DFT results

We ran r²SCAN+rVV10 on a bcc Ta(100)/tetragonal CaMoO4(001) junction (remark: this method failed a lab check: work of separation) and found that its interfacial work of separation is 2.48 J/m². We ran HSE06 + spin-orbit coupling on the interface of GaN with In0.25Al0.75N, coherently strained to (10−10)-oriented GaN (remark: this method failed a lab check: barrier for holes) and found that its VBO (GaN − In0.25Al0.75N) is 0.287 eV. We ran r²SCAN+rVV10 on Pmmn Cu3Al(021) on P-3m1 CaZn2As2(0001), fit 2 and found that its closest atomic contact across the interface is 2.39 Å and its interface dipole potential is 0.584 eV. When R-3m LiPb(11-20) on P63/mmc Ru(0001) is calculated with r²SCAN+rVV10, the interfacial work of separation is 2.52 J/m², the closest atomic contact across the interface is 2.65 Å and the contact potential difference (CPD) is -1.28 eV.